Calculated properties

[r²SCAN+rVV10] Ca3SbP (P21/c): average net Bader charge per Ca atom = 1.39 e, average net Bader charge per Sb atom = -2.10 e, average net Bader charge per P atom = -2.06 e
[r2SCAN meta-GGA] Nb5Ba2NaO15 (P4bm): average net Bader charge per Na atom = 0.91 e, average net Bader charge per Ba atom = 1.66 e, average net Bader charge per Nb atom = 2.88 e, average net Bader charge per O atom = -1.24 e
[r2SCAN meta-GGA] In3Mg (Pm-3m): average net Bader charge per Mg atom = 1.44 e, average net Bader charge per In atom = -0.48 e
[r²SCAN+rVV10] Sr7Br2Cl12 (P-6): average net Bader charge per Sr atom = 1.64 e, average net Bader charge per Br atom = -0.83 e, average net Bader charge per Cl atom = -0.82 e
[r2SCAN meta-GGA] MnZr2Si2 (C2/m): average net Bader charge per Zr atom = 1.37 e, average net Bader charge per Mn atom = 0.00 e, average net Bader charge per Si atom = -1.38 e
[r2SCAN meta-GGA] AlMgSc (P63/mmc): average net Bader charge per Sc atom = 1.23 e, average net Bader charge per Mg atom = 1.44 e, average net Bader charge per Al atom = -2.67 e
[r2SCAN meta-GGA] PdCaO3 (P21/m): average net Bader charge per Ca atom = 1.59 e, average net Bader charge per Pd atom = 1.45 e, average net Bader charge per O atom = -1.01 e
[r2SCAN meta-GGA] La2Y2Mg (C2/m): average net Bader charge per La atom = 0.03 e, average net Bader charge per Y atom = 0.26 e, average net Bader charge per Mg atom = -0.59 e
[r2SCAN meta-GGA] Rh3Se2 (C2/c): average net Bader charge per Rh atom = 0.08 e, average net Bader charge per Se atom = -0.12 e
[r²SCAN+rVV10] C14H13NOS (P21): average net Bader charge per C atom = 0.12 e, average net Bader charge per H atom = 0.06 e, average net Bader charge per O atom = -1.06 e, average net Bader charge per N atom = -1.32 e, average net Bader charge per S atom = -0.01 e
[r2SCAN meta-GGA] PbY3C (Pm-3m): average net Bader charge per Y atom = 1.56 e, average net Bader charge per Pb atom = -2.26 e, average net Bader charge per C atom = -2.42 e
[r²SCAN+U] Mo2CaO4 (Pmmn): average net Bader charge per Ca atom = 1.61 e, average net Bader charge per Mo atom = 1.86 e, average net Bader charge per O atom = -1.33 e
[r2SCAN meta-GGA] Sc6Ge2PS3 (C2/m): average net Bader charge per Sc atom = 1.65 e, average net Bader charge per Ge atom = -1.81 e, average net Bader charge per P atom = -1.83 e, average net Bader charge per S atom = -1.49 e
[r²SCAN+rVV10] TcKP (P4/nmm): average net Bader charge per K atom = 0.70 e, average net Bader charge per Tc atom = 0.31 e, average net Bader charge per P atom = -1.01 e
[r2SCAN meta-GGA] IrZrCa (P4/nmm): average net Bader charge per Ca atom = 1.33 e, average net Bader charge per Zr atom = 1.39 e, average net Bader charge per Ir atom = -2.72 e
[r2SCAN meta-GGA] GaIrRhFe (F-43m): average net Bader charge per Fe atom = 0.82 e, average net Bader charge per Rh atom = -0.51 e, average net Bader charge per Ir atom = -1.01 e, average net Bader charge per Ga atom = 0.70 e